Zn2P2Se6 [C2/m, no. 12]; r²SCAN+rVV10; electron effective mass 0.21 m_e
TiSnO4 [Cmmm]; r2SCAN; electron effective mass 0.79 m_e
Rb(NH3)2Cl [Ibam]; r²SCAN+rVV10; electron effective mass 0.43 m_e
TbPtSb [F-43m]; r2SCAN; electron effective mass 0.08 m_e